Task: estimate the r²SCAN+D3(BJ) result for a two-dimensional structure of monoclinic HfSbS$_{4}$ (space group C2/m) (1-layer-thick film) (remark: doubtful).
Answer: WF 5.92 eV